First-principles data

Formula & Space group & System & Theory & Cubic anharmonic force as a percentage of the harmonic force at classical thermal displacements & 4ph percentage of the scattering rate of heat-carrying modes & Coherence contribution to lattice thermal conductivity in percent \\
\hline
Al$_2$BiAs & I$\bar{4}$2d, No. 122 & absolute temperature 600 K & r2SCAN+rVV10 & 24 & 18 & 1 \\
BaBiO2I & Cmcm & at 600 K & DFT (r2SCAN) & 25 & 15 & 11 \\